Crystal & Space group & System & Functional & Remark & Result & measured \\
\hline
cubic lanthanum oxyfluoride(1 1 0) slab & F$\bar{4}$3m, no. 216 & 4.1 Å thick layer & PBE & - & γ$_{surf}$ 0.54 J/m^2 & - \\
ordered GeS$_{0.25}$Se$_{0.75}$ & Pmc2$_{1}$, no. 26 & ultrathin sheet, 2L & rev-vdW-DF2 & - & mean nearest-neighbour (NN) spacing 2.511 Å; thickness between the outermost atoms 8.100 Å; mean interlayer distance 5.461 Å & - \\
alpha-lithium aluminum oxide(11$\bar{2}$0) slab & R$\bar{3}$m, no. 166 & 7.0 Å thick layer & HSE06@PBE & - & calculated minimum direct band gap 4.914 eV & - \\
Sn$_{2}$PtS$_{2}$Se$_{4}$ & Cm, no. 8 & ultrathin sheet, 1 layer thick & rev-vdW-DF2 & - & ionisation energy 5.91 eV & - \\
HfPdBi & I4mm, no. 107 & neutral Hf antisite on the Bi site, 27-atom simulation cell & PBE & - & mean outward relaxation of the nearest neighbours around the defect -0.083 Å; largest displacement of a host atom 0.221 Å & - \\
wurtzite InSb & P63mc & (11-20) surface, 4.7 Å film & PBE & - & conduction band minimum below the vacuum level 3.59 eV & InSb (zincblende, F-43m): electron affinity = 4.59 eV (298 K) \\
TiSiC$_{2}$(10$\bar{1}$0) slab & P6$_{3}$mc, no. 186 & 14.0 Å thick layer & PBE & doubtful: it includes the strain energy of another functional's geometry & γ$_{surf}$ 1.89 J/m^2 & - \\
Ag$_{2}$CuAl$_{2}$ & - & (001)-oriented film, t$_{film}$ ≈ 9 Å, surface ∥ parent {110}_tet, Ni replacing the outermost Ag & optB88-vdW & - & work function Φ 4.73 eV & - \\
TiGeSi(0 0 1) slab & C2/c, no. 15 & 6.5 Å thick layer & r²SCAN & - & calculated energy band gap 0.00 eV & - \\
Si$_{4}$Ge$_{2}$CSn & P3m1, no. 156 & - & PET-MAD-S 1.6 (machine-learned potential) & - & enthalpy of formation 0.42 eV per atom & - \\
GaTa4Se8 & F-43m & - & PBEsol & - & enthalpy of formation -0.77 eV per atom & - \\
Tl$_{2}$MnGeTe$_{4}$ & I$\bar{4}$2m, no. 121 & Sn substituting for Ge, 1 of 4 replaced & PBEsol & - & a-axis lattice constant 8.330 Å; c-axis lattice parameter 6.786 Å; avg. dopant–NN distance (4 neighbors) 2.784 Å; volumetric strain based on volume per atom 0.842 % & - \\